Simulation summary

Ti₅HfCN₅ [Cm, no. 8] (uniaxial strain ε = -1% along [100]) was studied in GGA-PBE, where its DOS within ~0.4 eV of E_F equals 0.364 states/eV per atom, its strain-induced change in total energy equals 1.622 meV per atom and its σ_uniaxial (tensile > 0) equals -5.004 GPa.
Within GGA-PBE, Ta₂NbCN₂ [Pm, no. 6] (uniaxial strain ε = +0.75% along [010]) is found to have a DOS within ~0.2 eV of E_F of 0.228 states/eV per atom, a strain-induced change in total energy of 1.181 meV per atom and a σ_uniaxial (tensile > 0) of 4.320 GPa.